Compound  Case  Functional  Remark  Result
chlorinated m-HfO2(-111) with 2.3 on-top Cl and 6.9 bridge-site Cl per nm²  recoil ejection of HfCl from the surface, 15.58 eV recoil along the outward surface normal applied to HfCl as a unit, bridging ligands included, 6 Hf-O, 1 Hf-Cl and 1 Cl-Hf surface bonds, Hf 2.88 Å beneath the topmost atom, 1.31 nm² supercell, T = 0 K, single MD trajectory, fragment taken as the kicked atoms with any ligands carried along, less any that detached  r²SCAN molecular dynamics  may be off, as the trajectory didn't conserve energy well  rise of the departing fragment at 15.01 fs 0.55 angstrom; rise of the departing fragment at 30.64 fs 1.07 angstrom; rise of the departing fragment at 47.69 fs 1.58 angstrom; rise of the departing fragment at 65.69 fs 2.06 angstrom; rise of the departing fragment at 86.69 fs 2.56 angstrom; rise of the departing fragment at 107.69 fs 3.01 angstrom
Si(111), with one H on each top Si atom, then modified (added HF: 1.7 per nm²)  recoil ejection of F from the surface, kick along the outward normal to the F atom, which has 1 F-Si bond to the surface and lies 0.10 Å below the highest atom, 1.15 nm² cell at 0 K, one trajectory after a recoil of 4.324 eV, the departing fragment being the kicked atoms with any ligands that hung on them, less any that have broken away  r²SCAN molecular dynamics  may be off, as the trajectory didn't conserve energy well  rise of the departing fragment at 8.28 fs 0.53 angstrom; rise of the departing fragment at 17.27 fs 1.01 angstrom; rise of the departing fragment at 35.27 fs 1.51 angstrom; rise of the departing fragment at 56.27 fs 2.02 angstrom; rise of the departing fragment at 101.27 fs 2.52 angstrom; rise of the departing fragment at 218.27 fs 3.01 angstrom
reconstructed OH-terminated amorphous Al2O3 surface after OH-to-F exchange at 5.4 nm⁻²  recoil ejection of AlF from the surface, single trajectory, 12.31 eV kick to the whole AlF group along the outward normal (2 Al-O and 2 Al-F surface bonds, Al 1.39 Å below the topmost atom), 1.11 nm² cell at 0 K, fragment taken as the kicked atoms with the ligands they carried, less any lost on the way  r²SCAN molecular dynamics  a learned potential made the glass  rise of the departing fragment at 103.99 fs 3.51 angstrom; rise of the departing fragment at 139.99 fs 4.02 angstrom
W(110) covered by a half-monolayer O adlayer in threefold hollows, (2×1) periodicity  recoil ejection of WO from the surface, outward normal recoil on the WO moiety as a whole, bridging ligands shared with neighbours included, surface coordination 10 W-W/2 O-W, W 1.20 Å down from the highest atom, 1.13 nm² surface cell, 0 K, 10.74 eV, one trajectory, ejecta defined as the kicked atoms with ligands still bound, less any that have separated  r²SCAN molecular dynamics  -  rise of the departing fragment at 16.56 fs 0.52 angstrom; rise of the departing fragment at 34.41 fs 1.01 angstrom; rise of the departing fragment at 58.41 fs 1.56 angstrom; rise of the departing fragment at 82.41 fs 2.01 angstrom; rise of the departing fragment at 112.41 fs 2.52 angstrom; rise of the departing fragment at 151.41 fs 3.01 angstrom